## Ta3Nb2C5 [C2/m]
r²SCAN results
lattice constant a: 9.996 Å
lattice constant b: 4.477 Å
lattice constant c: 7.070 Å
β of the conventional cell: 135.0 °

## SnGe [F-43m], (110) surface, 10.8 Å film, hydrogen-capped
MS2 results
electron affinity: 3.85 eV

## TaAsBr, neutral As vacancy in a sheet, 36-atom host supercell
GGA-PBE results
height between the outermost atoms: 3.986 Å
mean outward shift of the defect site's first shell of neighbours: -0.091 Å
largest shift of a host atom: 0.385 Å

## tetragonal PtO
r2SCANh results
calculated widest gap near the Fermi level: 0.509 eV
calculated gap between filled and empty levels: 0.509 eV
experiment: PtO (phase not stated): band gap 1.3 eV (anodic passive film on the metal)

## ordered W0.5Mo0.5GeSi [Cmmm, No. 65], (010) surface plane, slab thickness = 16.2 Å
GGA-PBE results
work function: 4.32 eV

## TaSTe [R3m, No. 160], atomically thin sheet, N = 2 layers
optB86b-vdW results
density of states within about 0.2 eV of the Fermi level: 0.952 states/eV per atom

## Hf2Ni3Si4 [Cmce, No. 64], (110) surface plane, slab thickness = 7.2 Å
GGA-PBEsol results
work function: 4.48 eV

## Ba3ZrHf2O9 [P4/mmm], neutral Ba vacancy (site 1 of 2), 30-atom cell, from the pure elements
GGA-PBEsol results
formation energy: 9.00 eV